At the PBEsol level, polar o-ZrO2 co-doped on the cation sublattice with Ga (3.12%) and V (3.12%) (unstressed, disorder represented by a single Zr30GaVO64 quasirandom cell) (remark: not checked against measurements) shows a Hill average of the bulk modulus, K_H of 188 GPa and an isotropic aggregate shear modulus, (G_V + G_R)/2 of 91 GPa.
According to LDA, polar orthorhombic (Pca21) Hf0.5Zr0.5O2 with Si on 6.25% of the cation sites and Ce on 6.25% of the cation sites (stress-free, one quasi-random Hf14Zr14Si2Ce2O64 cell) (remark: not checked against measurements) has a Hill average of the bulk modulus, K_H of 198 GPa and an isotropic aggregate shear modulus, (G_V + G_R)/2 of 88 GPa.
At the r2SCAN+rVV10 level, monoclinic (P21/c) HfO2 with La on 9.38% of the cation sites and V on 9.38% of the cation sites (stress-free, one quasi-random Hf26La3V3O64 cell) (remark: not checked against measurements) shows a Hill average of the bulk modulus, K_H of 154 GPa and an isotropic aggregate shear modulus, (G_V + G_R)/2 of 74 GPa.
At the r2SCAN+rVV10 level, monoclinic Hf0.5Zr0.5O2, space group P21/c, with Sc on 9.38% and V on 9.38% of cation sites (unstressed, disorder represented by a single Hf13Zr13Sc3V3O64 quasirandom cell) (remark: not checked against measurements) shows a Hill average of the bulk modulus, K_H of 187 GPa and an isotropic aggregate shear modulus, (G_V + G_R)/2 of 83 GPa.
According to PBEsol, polar o-ZrO2 co-doped on the cation sublattice with Zn (6.25%) and W (6.25%) (unstressed, disorder represented by a single Zr28Zn2W2O64 quasirandom cell) (remark: not checked against measurements) has a Hill average of the bulk modulus, K_H of 188 GPa and an isotropic aggregate shear modulus, (G_V + G_R)/2 of 91 GPa.
According to HSE06, polar o-ZrO2 co-doped on the cation sublattice with Ca (3.12%) and W (3.12%) (unstressed, disorder represented by a single Zr30CaWO64 quasirandom cell) (remark: not checked against measurements) has a Hill average of the bulk modulus, K_H of 184 GPa and an isotropic aggregate shear modulus, (G_V + G_R)/2 of 101 GPa.
At the PBEsol level, polar orthorhombic (Pca21) Hf0.5Zr0.5O2 with Sc on 3.12% of the cation sites and F on 1.56% of the anion sites (stress-free, one quasi-random Zr16Hf15ScO63F cell) (remark: not checked against measurements) shows a Hill average of the bulk modulus, K_H of 212 GPa and an isotropic aggregate shear modulus, (G_V + G_R)/2 of 107 GPa.
At the r2SCAN level, Hf0.5Zr0.5O2:(Al,H) in the polar Pca2₁ phase, 6.25% cation-site Al and 3.12% anion-site H (unstressed, disorder represented by a single Hf15Zr15Al2O62H2 quasirandom cell) (remark: not checked against measurements) shows a Hill average of the bulk modulus, K_H of 202 GPa and an isotropic aggregate shear modulus, (G_V + G_R)/2 of 99 GPa.
At the r2SCAN level, ZrO2:(V,N) in the polar Pca2₁ phase, 6.25% cation-site V and 3.12% anion-site N (unstressed, disorder represented by a single Zr30V2O62N2 quasirandom cell) (remark: not checked against measurements) shows a Hill average of the bulk modulus, K_H of 183 GPa and an isotropic aggregate shear modulus, (G_V + G_R)/2 of 94 GPa.
According to r2SCAN+rVV10, tetragonal (P42/nmc) Hf0.75Zr0.25O2 with Gd on 6.25% of the cation sites and compensating vacancies on 1.56% of the O sites (stress-free, one quasi-random Hf23Zr7Gd2O63 cell) (remark: not checked against measurements) has a Hill average of the bulk modulus, K_H of 194 GPa and an isotropic aggregate shear modulus, (G_V + G_R)/2 of 62 GPa.
According to r2SCAN, Pca2₁ Hf0.75Zr0.25O2 with 6.25% Si on the cation sites (unstressed, disorder represented by a single Hf23Zr7Si2O64 quasirandom cell) (remark: not checked against measurements; uncertain, as one strain is very soft) has a Hill average of the bulk modulus, K_H of 170 GPa and an isotropic aggregate shear modulus, (G_V + G_R)/2 of 78 GPa.
According to r2SCAN+rVV10, monoclinic (P21/c) HfO2 with La on 3.12% of the cation sites and H on 1.56% of the anion sites (stress-free, one quasi-random Hf31LaO63H cell) (remark: not checked against measurements) has a Hill average of the bulk modulus, K_H of 184 GPa and an isotropic aggregate shear modulus, (G_V + G_R)/2 of 99 GPa.
At the PBEsol level, orthorhombic Pca2_1 Hf0.5Zr0.5O2:Mg (3.12% of cation sites) with compensating vacancies on 1.56% and additional uncompensated vacancies on 1.56% of the O sites (unstressed, disorder represented by a single Zr16Hf15MgO62 quasirandom cell) (remark: not checked against measurements) shows a Hill average of the bulk modulus, K_H of 201 GPa and an isotropic aggregate shear modulus, (G_V + G_R)/2 of 98 GPa.
According to HSE06, polar o-Hf0.5Zr0.5O2 co-doped on the cation sublattice with Ba (6.25%) and W (6.25%) (unstressed, disorder represented by a single Hf14Zr14Ba2W2O64 quasirandom cell) (remark: not checked against measurements; uncertain, as one strain is very soft) has a Hill average of the bulk modulus, K_H of 130 GPa and an isotropic aggregate shear modulus, (G_V + G_R)/2 of 72 GPa.
At the r2SCAN+rVV10 level, orthorhombic Pca2_1 HfO2:Ca (3.12% of cation sites) with compensating vacancies on 1.56% and additional uncompensated vacancies on 3.12% of the O sites (unstressed, disorder represented by a single Hf31CaO61 quasirandom cell) (remark: not checked against measurements) shows a Hill average of the bulk modulus, K_H of 215 GPa and an isotropic aggregate shear modulus, (G_V + G_R)/2 of 108 GPa.
According to r2SCAN+rVV10, m-ZrO2 (space group P21/c) with substitutional La at 3.12% of cation sites and H at 1.56% of anion sites (unstressed, disorder represented by a single Zr31LaO63H quasirandom cell) (remark: not checked against measurements) has a Hill average of the bulk modulus, K_H of 162 GPa and an isotropic aggregate shear modulus, (G_V + G_R)/2 of 89 GPa.